| Formula | Space group | Functional | Remark | Energy of mixing from Ru and Pt in the P63/mmc structure [meV/atom] |
|---|---|---|---|---|
| RuPt3 | Imm2 | LDA | doubtful: it includes the strain energy of another functional's geometry | 52.36 |